Simulation summary

crystal & space group & case & theory & thermoelectric power for 10¹⁹ electrons/cm³ at 600 K in the DOS scattering model [μV K⁻¹] & Seebeck coefficient at 600 K and a hole concentration of 10¹⁹ cm⁻³ (scattering rate proportional to the DOS) [μV K⁻¹] \\
\hline
ordered CuIn$_{0.5}$Ga$_{0.5}$Se$_{0.5}$S$_{1.5}$ & P1, No. 1 & temperature: 600, bands: hse06, doping: 19 & Boltzmann transport with scattering in proportion to the density of states (r2SCAN's bands fitted to HSE06's, with spin-orbit coupling) & -118 & 375 \\
AgGaTeSe & Cc & temperature: 600, bands: hse06, doping: 19 & Boltzmann transport with scattering in proportion to the density of states (r2SCAN's bands fitted to HSE06's, with spin-orbit coupling) & -81 & 216 \\
In$_{2}$Te$_{2}$S & Imm2, No. 44 & temperature: 600, bands: hse06, doping: 19 & Boltzmann transport with scattering in proportion to the density of states (r2SCAN's bands fitted to HSE06's, with spin-orbit coupling) & -114 & 236 \\
chalcopyrite MgGeP$_{2}$ & - & temperature: 600, bands: hse06, doping: 19 & Boltzmann transport with scattering in proportion to the density of states (r2SCAN's bands fitted to HSE06's, with spin-orbit coupling) & -239 & 246 \\
CuAlTe2 & I-42d & temperature: 600, bands: hse06, doping: 19 & Boltzmann transport with scattering in proportion to the density of states (r2SCAN's bands fitted to HSE06's, with spin-orbit coupling) & -165 & 273 \\
Cu$_{2}$HgSiS$_{4}$ & Pmn2$_{1}$, No. 31 & temperature: 600, bands: hse06, doping: 19 & Boltzmann transport with scattering in proportion to the density of states (r2SCAN's bands fitted to HSE06's, with spin-orbit coupling) & -160 & 377 \\
chalcopyrite CuGaTe2 & I-42d & temperature: 600, bands: hse06, doping: 19 & Boltzmann transport with scattering in proportion to the density of states (r2SCAN's bands fitted to HSE06's, with spin-orbit coupling) & -132 & 261 \\
HgGa$_{4}$Sb$_{4}$Te & Cm, No. 8 & temperature: 600, bands: hse06, doping: 19 & Boltzmann transport with scattering in proportion to the density of states (r2SCAN's bands fitted to HSE06's, with spin-orbit coupling) & 15 & 204 \\